Calculated properties

Within r2SCAN+rVV10 on r2SCAN geometries, the recoil ejection of Hf from the surface of amorphous HfO2 with 6.7 OH per nm², then modified (OH replaced by Cl: 1.7 per nm²) (kick along the outward normal to the Hf atom, which has 6 Hf-O and 1 Hf-Cl bonds to the surface and lies 3.57 Å below the highest atom, 1.19 nm² cell at 0 K) (remark: not checked against measurements; a learned potential made the glass) is found to have a vertical dissociation energy for removing a neutral hafnium atom at fixed geometry of 25.20 eV.
Within RPBE on r2SCAN geometries, the recoil ejection of Cl from the surface of p(2×2)-reconstructed Ge(100) slab (initially adsorbate-free, tilted dimers) with Cl added at a surface density of 12.5 nm⁻² (PKA: outermost Cl with 1 Cl–Ge bond to the surface, direction: outward normal, cell: 1.28 nm², temperature: 0 K) (remark: the same calculation in r2SCAN missed its lab check on differences between elements' cohesive energies) is found to have a vertical dissociation energy for removing a neutral chlorine atom at fixed geometry of 3.24 eV.
The recoil ejection of Cl from the surface of Si(111), with one H on each top Si atom, then modified (added HCl: 3.5 per nm²) (kick along the outward normal to the Cl atom, which has 1 Cl-Si bond to the surface and is outermost, 1.15 nm² cell at 0 K) was studied in HSE06 on r2SCAN geometries (remark: the same calculation in r2SCAN missed its lab check on differences between elements' cohesive energies), where its vertical dissociation energy for removing a neutral chlorine atom at fixed geometry equals 4.38 eV.